O1-nickel dioxide [P3̄m1, No. 164]
functional: r2SCAN+D3(BJ)
volume: 9.8 Å³ per atom

SrCaZnAs₂ [Cmc2₁, No. 36], -0.8% (100) biaxial strain
functional: GGA-PBEsol
energy relative to the unstrained cell: 0.853 meV/atom
mean in-plane stress, positive in tension: -0.710 GPa

WZn₇ [Fm3̄m, No. 225]
functional: PET-OMat-S (machine-learned potential)
remark: without LO-TO splitting
highest zone-center phonon: 212 cm⁻¹

Y₂PdAg [P4/mmm, No. 123], -2% (110) biaxial strain
functional: optB88-vdW
energy relative to the unstrained cell: 7.130 meV/atom
mean in-plane stress, positive in tension: -2.471 GPa

CoCN2 [P63/mmc], -3% biaxial strain in the (0001) plane
functional: r²SCAN
lattice constant a: 2.898 Å
lattice constant c: 9.277 Å
density: 4.869 g/cm³
mean distance to the nearest neighbour: 1.423 Å
shortest distance from Co to its first shell of neighbours: 1.996 Å
longest distance from Co to its first shell of neighbours: 1.996 Å

Ti₂Zr₂N₃ [C2/m, No. 12], in the unit cell of Ti₂V₂N₃
functional: GGA-PBEsol
density of states within about 0.2 eV of the Fermi level: 0.345 states/eV per atom

Rb₅HBr₃F [Cm, No. 8]
functional: PBEsol+D3(BJ)
theoretical smallest direct gap: 3.750 eV

InAlAsSb [Pmm2], +1.2% uniaxial strain along [010]
functional: HSE
theoretical band gap: 0.69 eV